First-principles data

formula	symmetry	system	functional	remark	result
180° domain wall of (100) orientation in HfO$_{2}$ in its polar orthorhombic Pca2_1 structure	-	with the tetragonal pattern reversed and the polar layers in register, at -3% biaxial strain across the polar axis	DFT-r2SCAN	not checked against measurements	wall energy 140.8 mJ/m²; barrier for the whole wall to move one step (with oxygen crossing the cation plane) 51.9 mJ/m²; change in polarization across the wall (with oxygen crossing the cation plane) 133.9 μC/cm²
gas-phase reaction SbBr2 → SbBr + Br	-	-	PBE0-D3(BJ)	-	Sb-Br distance to the leaving ligand in the reactant 2.490 Å; total Wiberg-Mayer bond order to the leaving ligand 1.00; relaxed force constant of the bond that breaks 186 N/m; Bader charge on the leaving ligand in the reactant -0.46 e; electronic dissociation energy to unrelaxed fragments 284 kJ/mol
H-occupied O vacancy in amorphous Ga-Zn oxide with Ga:Zn = 1:2	-	mean over 3 sites with 2 Ga + 1 Zn around the site	DFT-HSE06	a learned potential made the glass; not checked against measurements; the RPA puts such levels lower in energy; some of its traps are shallow in r2SCAN, and may ionise in a larger cell	transition level below conduction band (+1/-1, after any downhill hop at each charge) -0.52 eV
perovskite (SrTiO$_{3}$)_4 cell with La occupying 1 and Li occupying 1 of the Sr positions	-	lowest arrangement found, stress-free, space group Cm, pseudocubic axes a ≤ b ≤ c	DFT (LDA)	the same calculation in r2SCAN+rVV10 missed its lab check; the cell is polar, so this may be a frozen ferroelectric's response; omits the quantum motion that keeps real SrTiO3 non-polar	soft-mode frequency along a 103 cm-1; soft-mode frequency along b 155 cm-1; soft-mode frequency along c 257 cm-1; soft-mode share of the ionic permittivity along a 0.13; soft-mode share of the ionic permittivity along b 0.19; soft-mode share of the ionic permittivity along c 0.16
reaction NbH3(cyclo[CCHCHCHCH])(Cp)* → NbH3(Cp)* + cyclo[CCHCHCHCH]* on Si-terminated NbSi2(10-12)	-	-	r2SCAN+rVV10//rev-vdW-DF2	this method puts whole depositions too far uphill; the surface itself rearranges	reaction energy (each species adsorbed separately) -1.24 eV
gas-phase reaction TiCl(NMe2)3 → Ti(NMe2)3 + Cl	-	-	a collision-limit estimate on ωB97M-V//PBE0-D3(BJ)	not checked against measurements	log10 of an upper bound on the high-pressure rate constant in s⁻¹ (200 °C) -34.3; log10 of an upper bound on the high-pressure rate constant in s⁻¹ (300 °C) -25.4; log10 of an upper bound on the high-pressure rate constant in s⁻¹ (400 °C) -19.1
BH adsorbed on Ru(10$\bar{1}$5)	-	1.35 nm² cell	rev-vdW-DF2	the surface itself rearranges	mean formation energy per adsorbate (20.7 per nm², against BH3(g) and H2(g)) -1.74 eV; mean formation energy per adsorbate (21.4 per nm², against BH3(g) and H2(g)) -1.70 eV; mean formation energy per adsorbate (23.6 per nm², against BH3(g) and H2(g)) -1.54 eV
gaseous MgCl(OiPr)⁺	-	doublet, cation of: chloro(isopropoxo)magnesium	ωB97X-D3(BJ)	-	Mg-Cl distance 2.128 Å; Mg-O distance 1.904 Å; Cl-Mg-O angle 176 degrees
Ni(111) with adsorbed NH$_{3}$ and no other surface species or termination layer	-	coverage 1.20 per nm², intact	RPBE	the same calculation in r2SCAN+rVV10 missed its lab check	adsorption energy (negative if bound) -0.51 eV
calcium–lead neutral-atom pair in isolation	-	lowest electronic state found, head-on collision, by centre-of-mass energy	scalar-relativistic MP2	not checked against measurements; lacks spin-orbit coupling, which matters here	distance of closest approach (at 1 eV) 2.341 Å; distance of closest approach (at 3 eV) 2.152 Å; distance of closest approach (at 10 eV) 1.814 Å; distance of closest approach (at 30 eV) 1.501 Å; distance of closest approach (at 100 eV) 1.171 Å
NiCl$_{2}$(10$\bar{1}$4) slab	-	reaction Ni(tfac)2* → Ni vacancy + Ni(tfac)2(g) (tfac = trifluoroacetylacetonate) at a top Ni atom (originally bonded to 5 Cl), 1.44 nm² cell	rev-vdW-DF2//r2SCAN+rVV10	not checked against measurements; another spin state is close in energy	desorption energy of the etch product 1.15 eV
second transition state in the aqueous cleavage of the Si-C bond of SiF3-CH3 (a cluster model of a low-k organosilicate) by HF	-	3 further explicit waters, etchant at 1 mol/L, associative path; at this point: Si-O forms, Si-C breaks and 2 H transfers	ωB97M-V/SMD//B3LYP-D4	-	Si-C Wiberg bond order (bond to the leaving group) 0.44; intrinsic atomic orbital charge on the central Si 2.04 e; intrinsic atomic orbital charge on the leaving C -0.86 e
a-InGaZnO$_{4}$ (cooling rate 3 K/ps)	-	Ga atom (bonded to 5 O; 3.82 Å from the defect) at an O vacancy holding two H (charge +2; as one H on metal and a hydroxyl; the missing O was bonded to 1 In, 1 Ga and 2 Zn; nearest metals Ga at 1.9 Å, Zn at 2.1 Å, Zn at 2.5 Å, In at 2.6 Å and Ga at 3.5 Å)	LAK on r2SCAN geometries	such values missed their lab check; a learned potential made the glass; includes a lasting rearrangement of the glass; the sign means little, as η is near 1	quadrupole coupling C_Q of ⁷¹Ga -12.5 MHz
Si dangling bond (Si_3≡Si•) with added H near the Al$_{2}$O$_{3}$/Si(001) interface	-	0.6 Å into the Si from interface 2, the lower (001) face of Si against Al2O3	DFT-r2SCAN	one site in one model; shallow levels aren't counted; a lower structure may be missing	stable charge across the gap of Si 0.00 e
zinc blende Al$_{0.75}$Sc$_{0.25}$N doped with Hf on 6.25% of cation sites, charge-compensated by cation vacancies on 2.08% of cation sites	-	stress-free, one quasi-random Al32Sc12Hf3N48 cell	HSE06 on r2SCAN+rVV10 geometries	not checked against measurements	energy relative to the wurtzite phase 140.7 meV per formula unit
RhSi	P213	free-standing 0.46 nm diameter [100] nanowire, 6 atoms per repeat, as Rh3Si3	PBEsol on rescaled r2SCAN geometries	this method missed its lab check on elements' work functions; partly reconstructed from the ideal cut	work function 4.52 eV
second TS of Si-N bond scission by the OH⁻ ion in aqueous solution (Si(NH$_{2}$)$_{2}$(OH)-NH$_{2}$ cluster model of silicon nitride)	-	3 further explicit waters, etchant at 1 mol/L, associative path; at this point: H transfer	ωB97M-V/SMD//B3LYP-D4	-	Si-N Wiberg bond order (bond to the leaving group) 0.57; intrinsic atomic orbital charge on the central Si 1.75 e; intrinsic atomic orbital charge on the leaving N -0.88 e
Pca2₁ HfO$_{2}$ with 3.12% Ba on cation sites, compensated by vacancies on 1.56% of O sites	-	clamped to the polar phase's (001) plane at +3% biaxial strain, in its own lowest orientation, one quasi-random Hf31BaO63 cell	r2SCAN+rVV10	not checked against measurements	shortest edge of the pseudocubic cell 4.944 Å; middle edge of the pseudocubic cell 5.170 Å; longest edge of the pseudocubic cell 5.410 Å
In$_{2}$O$_{3}$ in the amorphous phase	-	O atom (neighbours In at 2.05 Å (which has 4 O), In at 2.07 Å (5 O), In at 2.08 Å (5 O)), defect-free, quenched sample 2, 1 eV broadening, energy scale calibrated to ZnO's measured peak	r2SCAN with a full core hole	such values missed their lab check; a learned potential made the glass	onset of the O K-edge absorption (where the cross-section reaches 0.25 Mb) 531.43 eV; centroid of the O K-edge absorption (over 528 to 548 eV) 538.29 eV; peak energy of the O K-edge absorption (1st of 4 peaks) 534.0 eV; peak energy of the O K-edge absorption (2nd of 4 peaks) 537.4 eV; peak energy of the O K-edge absorption (3rd of 4 peaks) 539.4 eV; peak energy of the O K-edge absorption (4th of 4 peaks) 546.2 eV
monoclinic HfO2(001) between Ti3AlC(001) electrodes	-	O atom (bonded to 3 Hf at 2.06 to 2.11 Å; 4.9 Å into the monoclinic HfO2(001) from the electrode's outer plane) in a stack	DFT-r2SCAN	one small model of the interface; the stack's own moments are left out	Bader charge of O (ground state) -1.36 e; gain of electrons on the atom with a core hole (in the bands within about 1 eV of the Fermi level) 0.00
amorphous mixed oxide of indium, gallium and zinc in the atomic proportions 1:3:2	-	Ga atom (bonded to 5 O; 3.46 Å from the defect) at an O vacancy holding one H (charge -1; as H on metal; the missing O was bonded to 2 In, 1 Ga and 1 Zn; nearest metals In at 2.0 Å, In at 2.2 Å, Ga at 2.2 Å, Zn at 2.3 Å and Ga at 3.5 Å)	LAK on r2SCAN geometries	such values missed their lab check; a learned potential made the glass; metals trap two of the electrons, and in HSE06 such forms are almost never as stable as charge +1	quadrupole coupling C_Q of ⁷¹Ga -14.3 MHz
a-SiO$_{2}$ with a surface OH coverage of 4.1 per nm²	-	reaction MoF6 → MoF5* + F* at a full inhibitor layer of trimethoxy(propyl)silane (bound by Si(nPr)(OMe)3 + H* → SiC5H13O2* + CH4O; 2.8 per nm²), less one molecule per cell,, 1.45 nm² cell, gas at 10 Pa	transition-state theory on HSE06-D3(BJ)//r2SCAN+rVV10	not checked against measurements; a product has no bond to the surface, and might desorb; an unconfirmed saddle; one patch of a glass that a learned potential made; the product can fall back, so it assumes a further step that takes 1 s; the slab has a lower form; with estimated vibrations	log10 of the net rate per site in s⁻¹, ignoring competing reactions (250 °C) -5.2; log10 of the net rate per site in s⁻¹, ignoring competing reactions (400 °C) -4.3; log10 of the net rate per site in s⁻¹, ignoring competing reactions (550 °C) -5.4
TiN(111) with a mixed O/OH termination (O:OH = 2:1) filling all sites of the next N layer	-	surface O atom (bonded to 3 Ti; accepting an H bond from F; 0.1 Å below the adsorbate-free surface's top heavy atom; one of 2 alike) beside reacted hexafluorobutadiene (split into C4HF5 (with H from the slab, with no bond to the surface) and HF (with H from the slab, with no bond to the surface)), coverage 1.08 per nm²	r2SCAN+rVV10	an idealized termination; other products may be lower	shortest bond length O-Ti 1.98 Å; longest bond length O-Ti 1.99 Å; hydrogen-bond length from H to its acceptor (accepted from F) 1.67 Å
clean MgO(100)	-	surface O atom (bonded to H and 5 Mg; donating an H bond to F; 0.1 Å above the adsorbate-free surface's top heavy atom) beside reacted HF (split into F (on Mg) and H (on O)), coverage 0.71 per nm²	HSE06 ΔSCF on r2SCAN+rVV10 geometries	its lab check passed, but had no case like this; other products may be lower	core-level O 1s binding energy (from the vacuum level of the adsorbate-free surface, calibrated to one measured line) 535.56 eV; core-level O 1s binding-energy shift (relative to the substrate's own line) 1.86 eV
the gas-phase ion-pair formation e⁻ + C2F5Cl → CF3CFCl⁺ + F⁻ + e⁻	-	parent molecule: chloropentafluoroethane	PBE0-D3(BJ)//ωB97X-D3(BJ)	not checked against measurements	thermochemical threshold energy at 0 K 10.56 eV
vapor-phase SiCl$_{2}$ insertion into a bond of Ga(CH$_{3}$)$_{3}$ producing Ga(SiCl$_{2}$CH$_{3}$)(CH$_{3}$)$_{2}$	-	-	r2SCAN-D4//ωB97X-D3(BJ)	-	reaction enthalpy at 298 K -192.3 kJ/mol
YAgSi	P-62m	r2SCAN structure	LAK	-	ballistic conductance per area (across the (0001) plane) 0.0985 ×10¹⁵ S/m²; ballistic conductance per area (across the (10-10) plane) 0.0512 ×10¹⁵ S/m²; ballistic conductance per area (across the (11-20) plane) 0.0504 ×10¹⁵ S/m²; ballistic conductance per area (across the (10-11) plane) 0.0883 ×10¹⁵ S/m²
gas-phase reaction Ag(hfac)(SMe2) → Ag(hfac) + Me2S	-	hfac: hexafluoroacetylacetonato	a collision-limit estimate on CCSD(T)//PBE0-D3(BJ)	not checked against measurements	log10 of an upper bound on the high-pressure rate constant in s⁻¹ (200 °C) 5.0; log10 of an upper bound on the high-pressure rate constant in s⁻¹ (300 °C) 7.4; log10 of an upper bound on the high-pressure rate constant in s⁻¹ (400 °C) 9.0
gaseous Nb(CH3)3Cl2	-	10 Pa in 100 Pa of N2	unimolecular rate theory on PBE0-D3(BJ)	the same calculation in ωB97M-V missed its lab check on main-group rates; faster routes may be missing	log10 of an upper bound on the total one-step unimolecular decomposition rate in s⁻¹ (100 °C) -6.6; log10 of an upper bound on the total one-step unimolecular decomposition rate in s⁻¹ (200 °C) -1.5; log10 of an upper bound on the total one-step unimolecular decomposition rate in s⁻¹ (300 °C) 2.0; log10 of an upper bound on the total one-step unimolecular decomposition rate in s⁻¹ (400 °C) 4.1; temperature at which an upper bound on the total one-step unimolecular decomposition rate reaches 0.01 s⁻¹ 190 °C
copper	Fm$\bar{3}$m, cubic	(111) ISF, under 3% compressive strain along the plane's normal, counting the work against that constant stress	LDA on r2SCAN geometries	not checked against measurements	fault energy 62.2 mJ/m²
In-Sb bond breaking by H$_{3}$PO$_{4}$(aq) in InSb modeled as an In(OH)$_{2}$(H$_{2}$O)-SbH$_{2}$ cluster	-	3 further explicit waters, etchant at 1 mol/L, a path on which the metal first binds the new group	PBE0-D3(BJ)/SMD//B3LYP-D4	this method missed its lab check; includes the metal's uptake of water; the metal may hold too few waters	Gibbs energy of the product complex relative to the separated reactants (25 °C) 20.6 kJ/mol
reaction Ni(CH2CHCH2)Cp(g) + 2 SiH3Cl(g) → NiSi2(s) + 4 C2H2(g) + 3 H2(g) + 2 HCl(g)	-	-	r2SCAN+rVV10//rev-vdW-DF2	this method missed its lab check, putting depositions too far uphill	electronic reaction energy 8.88 eV; reaction free energy with each gas at 1 bar (200 °C) 4.32 eV; reaction free energy with each gas at 1 bar (300 °C) 3.50 eV; reaction free energy with each gas at 1 bar (400 °C) 2.66 eV